With PET-MAD-S 1.6 (machine-learned potential), we obtain for the point defect Sc_{Y}[0] (site 1 of 2) in InSc2Y3N6 [P2/m] (24-atom supercell, referenced to the pure elements) a defect formation energy of -0.41 eV.

Calculations on the point defect V_{Ti}[0] in Nb2Ta3TiC3 [P3m1] (36-atom supercell, referenced to the pure elements) with r2SCAN yield a defect formation energy of 5.29 eV.

Calculations on the point defect Se_{i}[0] in Pb2Mg2Se3Te [P1] (32-atom supercell, referenced to the pure elements) with PBEsol yield a defect formation energy of 0.32 eV.

With r2SCAN, we obtain for the point defect Au_{Ir}[0] in AuIr2Ti2 [P4/mbm] (30-atom supercell, referenced to the pure elements) a defect formation energy of 0.81 eV.

With HSE06, we obtain for the point defect V_{Al}[0] (8-fold site) in Al3Rh [P42/mnm] (32-atom cell, Rh-rich growth conditions) (remark: doubtful: it includes the strain energy of another functional's geometry) a defect formation energy of 1.02 eV.

Calculations on the point defect V_{S}[0] (next to 2 Mo and 1 W) in Mo2TiWS8 [Pmm2] (24-atom supercell, referenced to the pure elements) with vdW-DF-cx (remark: doubtful: it includes the strain energy of another functional's geometry) yield a defect formation energy of 3.95 eV.

Calculations on the point defect Vac_{V}[0] (next to 12 V and 2 Zn) in ZnV8 [I4/mmm] (27-atom cell, Zn-rich growth conditions) with SOGGA11 (remark: doubtful: it includes the strain energy of another functional's geometry) yield a defect formation energy of 1.73 eV.

With SevenNet-0 (machine-learned potential), we obtain for a neutral Sr interstitial in Sr5Ag3 [Fmmm] (32-atom cell, Sr-rich) a defect formation energy of 1.26 eV.

With PET-OMAD-S (machine-learned potential), we obtain for the point defect H_{i}[0] in Sn3CuSr3 [P-1] (28-atom supercell, referenced to the pure elements) a defect formation energy of -0.13 eV.

With r2SCAN, we obtain for the point defect H_{i}[0] in AuBa2P [R-3m] (28-atom supercell, referenced to the pure elements) (remark: doubtful) a defect formation energy of -0.10 eV.

Calculations on the point defect V_{Pd}[0] in BiAuPdPt [F-43m] (32-atom supercell, referenced to the pure elements) with HSE06 (remark: doubtful: it includes the strain energy of another functional's geometry) yield a defect formation energy of 0.40 eV.

With LDA, we obtain for the point defect V_{H}[0] in Na2CsH2F [Immm] (30-atom supercell, referenced to the pure elements) (remark: doubtful: it includes the strain energy of another functional's geometry) a defect formation energy of 0.88 eV.